Simulation summary

Wulff shape of monoclinic (P21/c) ZrO2, with water at a chemical potential of -1.0 eV from a free molecule's energy at 0 K, built from the faces (-101), (-111), (001), (010), (011), (100), (101), (110), (111) by r2SCAN+rVV10 (remark: not checked against measurements) → percentage of surface area on (111) facets 12 %, percentage of surface area on (010) facets 8 %
HfZrO4 [Pc], Ag on Hf's site, net spin 1 μB at charge -2 and 0 μB at charge -3 by HISS (remark: the host also self-traps holes; from an extrapolated curve; such barriers missed their lab check, and real ones can be far lower) → height of the crossing point above the initial-state minimum in the configuration coordinate diagram, hole capture at q = -3 1.28 eV
amorphous Si2N2O surface with 1.7 NH2/nm², 3.4 OH/nm² and 3.4 NH/nm², etch step (*N)(*O)2Si(NH2) + HF(g) + NH3(g) → (*O)2SiF(NH2) + *NH + NH3(g) (HF breaking the Si-N back bond, with NH3 as the proton's relay), at the Si atom initially bonded to two O (1.63, 1.64 Å) and two N (1.71, 1.72 Å), 1.72 Å bond cleaved, 1.18 nm² surface cell by r2SCAN+rVV10 (remark: one patch of a glass that a learned potential made; one site of one small amorphous model; the surface is metastable, as it has a lower form) → E_HOMO − E_vac of the slab before reaction -5.58 eV, slab LUMO energy vs. vacuum before the reaction step -1.15 eV
an extra Zn atom in amorphous SiBCN with 8% H, charge 0, mean over cells by PBEsol on r2SCAN geometries (remark: not checked against measurements; the glass is a bond-switching model; the guest binds to a flaw of the glass in some cells) → Em (10 Å, from lowest-energy site) 3.05 eV
clean adatom-covered Ge(111)-(2×2) surface, reaction H2Se(g) → SeH* + H* (dissociative adsorption; SeH goes to the Ge adatom and H to the Ge rest atom) at an adatom and the nearest rest atom (bare Ge and bare Ge), 1.66 nm² surface cell by r2SCAN+rVV10 → ZPE correction to the activation barrier, relative to the adsorbed state -0.03 eV, difference in zero-point energy between the transition state and the separated reactants 0.00 eV, ΔE_ZPE of adsorption, prior to reaction 0.03 eV, zero-point energy correction to the reaction energy from the separated reactants to the product 0.06 eV
amorphous In-Ga oxide (In:Ga = 2:1), O atom (of a hydroxyl; neighbours Ga at 1.94 Å (which has 5 O), In at 2.26 Å (4 O), In at 2.50 Å (6 O); H at 0.983 Å; 0.98 Å from the defect) at interstitial H (charge -1; as a hydroxyl; nearest metals Ga at 2.5 Å, In at 2.7 Å, In at 2.8 Å, In at 3.0 Å and In at 3.1 Å) by HSE06 ΔSCF on r2SCAN geometries (remark: a learned potential made the glass; it may ionize in a larger cell; metals trap two of the electrons, and in HSE06 such forms are almost never as stable as charge +1; includes a lasting rearrangement of the glass; without the cell's charged background, about 0.2 eV higher per unit of positive charge) → O 1s BE shift vs. mean O BE of the defect-free film 0.76 eV
substitutional Ga on the Si site near the interface of Si3N4 on the polar faces of GaN, a-Si3N4/GaN(0001) Ga-face, interface 1, 1.7 Å into the a-Si3N4, site bonded to 4 N by DFT-r2SCAN (remark: one site in one model; involves a charge at which the stack's own anions bond to each other; the same calculation in HSE06 missed its lab check) → effective U for charge state 0 0.68 eV
(101)-oriented alpha-cristobalite SiO2 with a silanol number of 4.9 OH/nm2 (all single silanols), reaction Mg-O-H* + Sn(NMe2)4 → Mg-O-Sn(NMe2)3* + HNMe2 (next cycle's ligand exchange; following O-H* + MgCp2 → O-Mg(C5H5)* + CpH and then O-Mg(C5H5)* + H2O → O-Mg(OH)* + CpH; the grafted Mg is bonded to two O and one OH of the surface), 1.63 nm² supercell by HSE06-D3(BJ)//r2SCAN+rVV10 (remark: not checked against measurements; includes a rearrangement of the surface; the reference surface relaxed to a lower form; the starting fragment isn't quite the equation's) → E(pre-reaction complex) − E(surface) − E(gas-phase reactant) -2.03 eV
amorphous indium gallium zinc oxide with an atomic ratio of In:Ga:Zn = 1:1:4, O atom (bonded to 1 In, 1 Ga and 2 Zn; 2.81 Å from the defect) at an O vacancy holding one H (charge +1; as H on metal; the missing O was bonded to 1 Ga and 2 Zn; nearest metals Ga at 1.8 Å, Zn at 2.1 Å, Zn at 2.8 Å, Zn at 3.2 Å and Zn at 3.3 Å) by DFT-r2SCAN (remark: such values missed their lab check; a learned potential made the glass) → ¹⁷O quadrupole coupling C_Q (eQV_zz/h) 3.07 MHz, asymmetry parameter η of the electric field gradient tensor 0.70
rhombohedral AlLaO3, Ca–H defect pair (Ca_La–H_i), charge 0, C1 symmetry, atom: the defect's H, with 1 O, 1 Ca and 1 La as neighbours by DFT-r2SCAN → single-atom spring constant k_max along the stiffest direction with all other atoms clamped 35.9 eV/Å², intermediate principal value of the onsite force-constant tensor Φii (all other atoms clamped) 4.38 eV/Å², on-site IFC (softest axis, other atoms fixed) 3.64 eV/Å², EZP(H) − EZP(D) in the harmonic approximation 92 meV
a-GaZnO (Ga:Zn = 2:1), O atom (bonded to 1 Ga and 3 Zn; to 2 Ga and 3 Zn without the defect; 2.38 Å from the defect) at an O vacancy holding one H (charge -1; as H on metal; the missing O was bonded to 2 Ga and 2 Zn; nearest metals Ga at 1.6 Å, Ga at 2.1 Å, Zn at 2.4 Å, Zn at 3.3 Å and Zn at 3.4 Å) by LAK on r2SCAN geometries (remark: such values missed their lab check; a learned potential made the glass; metals trap two of the electrons; includes a lasting rearrangement of the glass) → ¹⁷O quadrupole coupling C_Q (eQV_zz/h) -1.58 MHz
borosilicate glass with an atomic ratio B:Si = 4:15 (modeled as Si30B8O72), one He atom, at one cell's bottleneck, in a ring of 8 Si and 8 O atoms, centred 2.14 Å from the nearest atom of the undisturbed glass, closest contact He to O 2.36 Å by PBE0-D3(BJ) on r2SCAN+rVV10 geometries (remark: not checked against measurements; the glass is a bond-switching model) → activation energy of permeability (peak of the lowest-barrier path across the glass, gas-phase reference) 0.19 eV, bottleneck energy of the easiest diffusion path through the glass, relative to the most stable site 0.23 eV
a-InZnO (In:Zn = 1:1), Zn atom (bonded to 4 O; 3.56 Å from the defect) at interstitial H (charge -1; as H on metal; nearest metals In at 1.8 Å, In at 1.9 Å, Zn at 2.9 Å, Zn at 3.0 Å and Zn at 3.2 Å) by DFT-r2SCAN (remark: not checked against measurements; a learned potential made the glass; usually not the lowest form at this charge; without the cell's charged background, about 0.2 eV higher per unit of positive charge; with the core hole its sign may differ) → Zn 1s binding energy shift in the initial-state approximation, relative to the Zn mean in the pristine film -0.07 eV, initial-state contribution to the Zn 1s binding energy shift, referenced to the same atom with no defect present -0.27 eV
rutile TiO2 [P42/mnm], Mg on Ti's site next to interstitial H, charge 0, spin 1/2, about C1 symmetry, nucleus: O with 3 Ti at 1.93 to 1.99 Å, 2.72 Å from the atom with the most spin by r2SCAN on HSE06 geometries (remark: this charge is never the stable one; in a test radical the isotropic part was over 25% off the all-electron value) → isotropic part of the ¹⁷O hyperfine tensor -9.64 MHz, anisotropic ¹⁷O hyperfine coupling constant b (A∥ = a + 2b) -6.90 MHz
SiV3 [Pm-3n, no. 223], vacancies created by randomly removing Si atoms, 25% Si-site defects, equivalent to 6.2 in every 100 lattice sites, spins initialized ferromagnetically by LDA on PBEsol geometries (remark: many defects may have changed form on relaxing) → DOS at EF 1.2 states/(eV atom)
amorphous indium gallium zinc oxide with an atomic ratio of In:Ga:Zn = 2:3:1, Ga atom (bonded to 4 O at 1.84 to 1.87 Å), defect-free, melt-quenched sample 4 by r2SCAN with semicore states (remark: such values missed their lab check; a learned potential made the glass) → nuclear quadrupole coupling constant C_Q of ⁷¹Ga 8.7 MHz